DFT results

1. N_i at the (011) twin boundary in MnP-type NiSi, A = 0.66 nm² per solute: RPBE (remark: not checked against measurements) interstitial segregation energy from bulk NiSi at the lowest-energy segregation site (negative if exothermic) -0.20 eV
2. interstitial H at the coincidence interface of Pnma NiSi(010) with Ta-terminated WC-type TaN(0001), minimum-energy interstitial site, 1 solute atom/1.42 nm², supercell matching 5:19 surface cells, rotation θ = 7.4°, ε(TaN) = 3.5%, -3%: r2SCAN (remark: not checked against measurements; an idealized interface, with no sites tried inside the TaN) segregation energy relative to an interstitial site in bulk NiSi (negative = favourable) -1.28 eV